DFT results

When orthorhombic Y2SrSe4 (space group No. 62) is calculated with r²SCAN, the lattice thermal conductivity along a at 300 K by the Boltzmann equation in r2SCAN is 1.11 W/(m K), the lattice thermal conductivity along b at 300 K by the Boltzmann equation in r2SCAN is 2.91 W/(m K), the lattice thermal conductivity along c at 300 K by the Boltzmann equation in r2SCAN is 1.53 W/(m K), the free path beyond which half of the heat is carried at 300 K by the Boltzmann equation in r2SCAN is 14.2 nm, the mean lattice thermal conductivity with one isotope of each element at 300 K by the Boltzmann equation in r2SCAN is 1.88 W/(m K) and the share of the heat-carrying phonons' scattering that is by four-phonon collisions at 300 K by the Boltzmann equation in r2SCAN is 15.0 %. When CuAu-ordered AlGaAs2 (space group No. 115) is calculated with r2SCAN+rVV10, the lattice thermal conductivity along a at 300 K by the Boltzmann equation in r2SCAN is 46.81 W/(m K), the lattice thermal conductivity along b at 300 K by the Boltzmann equation in r2SCAN is 46.81 W/(m K), the lattice thermal conductivity along c at 300 K by the Boltzmann equation in r2SCAN is 40.15 W/(m K), the free path beyond which half of the heat is carried at 300 K by the Boltzmann equation in r2SCAN is 275.5 nm, the mean lattice thermal conductivity with one isotope of each element at 300 K by the Boltzmann equation in r2SCAN is 45.37 W/(m K) and the share of the heat-carrying phonons' scattering that is by four-phonon collisions at 300 K by the Boltzmann equation in r2SCAN is 10.0 %. In experiments on Al0.5Ga0.5As (alloy, F-43m), the thermal conductivity is 11 W/(m K) (alloy). We ran r²SCAN on orthorhombic AlInN2 (space group No. 26) and found that its lattice thermal conductivity along a at 300 K by the Boltzmann equation in r2SCAN is 97.33 W/(m K), its lattice thermal conductivity along b at 300 K by the Boltzmann equation in r2SCAN is 62.57 W/(m K), its lattice thermal conductivity along c at 300 K by the Boltzmann equation in r2SCAN is 65.95 W/(m K), its free path beyond which half of the heat is carried at 300 K by the Boltzmann equation in r2SCAN is 421.2 nm, its mean lattice thermal conductivity with one isotope of each element at 300 K by the Boltzmann equation in r2SCAN is 75.77 W/(m K) and its share of the heat-carrying phonons' scattering that is by four-phonon collisions at 300 K by the Boltzmann equation in r2SCAN is 3.8 %. We ran r²SCAN on orthorhombic ZnGeAsP (space group No. 24) and found that its lattice thermal conductivity along a at 300 K by the Boltzmann equation in r2SCAN is 22.22 W/(m K), its lattice thermal conductivity along b at 300 K by the Boltzmann equation in r2SCAN is 23.24 W/(m K), its lattice thermal conductivity along c at 300 K by the Boltzmann equation in r2SCAN is 22.04 W/(m K), its free path beyond which half of the heat is carried at 300 K by the Boltzmann equation in r2SCAN is 288.7 nm, its mean lattice thermal conductivity with one isotope of each element at 300 K by the Boltzmann equation in r2SCAN is 23.43 W/(m K) and its share of the heat-carrying phonons' scattering that is by four-phonon collisions at 300 K by the Boltzmann equation in r2SCAN is 8.0 %. We ran r²SCAN on orthorhombic Mg2BaS3 (space group No. 71) and found that its lattice thermal conductivity along a at 300 K by the Boltzmann equation in r2SCAN is 3.17 W/(m K), its lattice thermal conductivity along b at 300 K by the Boltzmann equation in r2SCAN is 4.21 W/(m K), its lattice thermal conductivity along c at 300 K by the Boltzmann equation in r2SCAN is 2.70 W/(m K), its free path beyond which half of the heat is carried at 300 K by the Boltzmann equation in r2SCAN is 7.5 nm, its mean lattice thermal conductivity with one isotope of each element at 300 K by the Boltzmann equation in r2SCAN is 3.41 W/(m K) and its share of the heat-carrying phonons' scattering that is by four-phonon collisions at 300 K by the Boltzmann equation in r2SCAN is 10.4 %. We ran r2SCAN+rVV10 on monoclinic Mg2Ba2Sb3 (space group No. 12) and found that its lattice thermal conductivity along a at 300 K by the Boltzmann equation in r2SCAN is 2.15 W/(m K), its lattice thermal conductivity along b at 300 K by the Boltzmann equation in r2SCAN is 2.90 W/(m K), its lattice thermal conductivity along c at 300 K by the Boltzmann equation in r2SCAN is 2.29 W/(m K), its free path beyond which half of the heat is carried at 300 K by the Boltzmann equation in r2SCAN is 27.9 nm, its mean lattice thermal conductivity with one isotope of each element at 300 K by the Boltzmann equation in r2SCAN is 2.42 W/(m K) and its share of the heat-carrying phonons' scattering that is by four-phonon collisions at 300 K by the Boltzmann equation in r2SCAN is 9.0 %. We ran r2SCAN+rVV10 on tetragonal Al2GeTe (space group No. 122) and found that its lattice thermal conductivity along a at 300 K by the Boltzmann equation in r2SCAN is 24.13 W/(m K), its lattice thermal conductivity along b at 300 K by the Boltzmann equation in r2SCAN is 24.13 W/(m K), its lattice thermal conductivity along c at 300 K by the Boltzmann equation in r2SCAN is 21.68 W/(m K), its free path beyond which half of the heat is carried at 300 K by the Boltzmann equation in r2SCAN is 375.8 nm, its mean lattice thermal conductivity with one isotope of each element at 300 K by the Boltzmann equation in r2SCAN is 24.57 W/(m K) and its share of the heat-carrying phonons' scattering that is by four-phonon collisions at 300 K by the Boltzmann equation in r2SCAN is 9.6 %. We ran r²SCAN on Zn3V2O8 (space group Cmce) and found that its lattice thermal conductivity along a at 300 K by the Boltzmann equation in r2SCAN is 3.05 W/(m K), its lattice thermal conductivity along b at 300 K by the Boltzmann equation in r2SCAN is 3.03 W/(m K), its lattice thermal conductivity along c at 300 K by the Boltzmann equation in r2SCAN is 3.81 W/(m K), its free path beyond which half of the heat is carried at 300 K by the Boltzmann equation in r2SCAN is 32.5 nm, its mean lattice thermal conductivity with one isotope of each element at 300 K by the Boltzmann equation in r2SCAN is 3.31 W/(m K) and its share of the heat-carrying phonons' scattering that is by four-phonon collisions at 300 K by the Boltzmann equation in r2SCAN is 9.5 %. When orthorhombic InAc3S6 (space group No. 36) is calculated with r2SCAN+rVV10, the lattice thermal conductivity along a at 300 K by the Boltzmann equation in r2SCAN is 3.17 W/(m K), the lattice thermal conductivity along b at 300 K by the Boltzmann equation in r2SCAN is 2.85 W/(m K), the lattice thermal conductivity along c at 300 K by the Boltzmann equation in r2SCAN is 4.19 W/(m K), the free path beyond which half of the heat is carried at 300 K by the Boltzmann equation in r2SCAN is 95.5 nm, the mean lattice thermal conductivity with one isotope of each element at 300 K by the Boltzmann equation in r2SCAN is 3.41 W/(m K) and the share of the heat-carrying phonons' scattering that is by four-phonon collisions at 300 K by the Boltzmann equation in r2SCAN is 5.4 %. We ran r²SCAN on TiFeCoAl (space group F-43m) and found that its lattice thermal conductivity along a at 300 K by the Boltzmann equation in r2SCAN is 71.97 W/(m K), its lattice thermal conductivity along b at 300 K by the Boltzmann equation in r2SCAN is 71.97 W/(m K), its lattice thermal conductivity along c at 300 K by the Boltzmann equation in r2SCAN is 71.97 W/(m K), its free path beyond which half of the heat is carried at 300 K by the Boltzmann equation in r2SCAN is 61.1 nm, its mean lattice thermal conductivity with one isotope of each element at 300 K by the Boltzmann equation in r2SCAN is 83.23 W/(m K) and its share of the heat-carrying phonons' scattering that is by four-phonon collisions at 300 K by the Boltzmann equation in r2SCAN is 6.0 %. We ran r²SCAN on tetragonal GaInAg2Te4 (space group No. 82) and found that its lattice thermal conductivity along a at 300 K by the Boltzmann equation in r2SCAN is 1.73 W/(m K), its lattice thermal conductivity along b at 300 K by the Boltzmann equation in r2SCAN is 1.73 W/(m K), its lattice thermal conductivity along c at 300 K by the Boltzmann equation in r2SCAN is 1.64 W/(m K), its free path beyond which half of the heat is carried at 300 K by the Boltzmann equation in r2SCAN is 106.4 nm, its mean lattice thermal conductivity with one isotope of each element at 300 K by the Boltzmann equation in r2SCAN is 1.70 W/(m K) and its share of the heat-carrying phonons' scattering that is by four-phonon collisions at 300 K by the Boltzmann equation in r2SCAN is 24.5 %. We ran r²SCAN on Ca4Bi2O9 (space group P-3c1) and found that its lattice thermal conductivity along a at 300 K by the Boltzmann equation in r2SCAN is 6.05 W/(m K), its lattice thermal conductivity along b at 300 K by the Boltzmann equation in r2SCAN is 6.05 W/(m K), its lattice thermal conductivity along c at 300 K by the Boltzmann equation in r2SCAN is 5.20 W/(m K), its free path beyond which half of the heat is carried at 300 K by the Boltzmann equation in r2SCAN is 72.1 nm, its mean lattice thermal conductivity with one isotope of each element at 300 K by the Boltzmann equation in r2SCAN is 5.82 W/(m K) and its share of the heat-carrying phonons' scattering that is by four-phonon collisions at 300 K by the Boltzmann equation in r2SCAN is 3.3 %.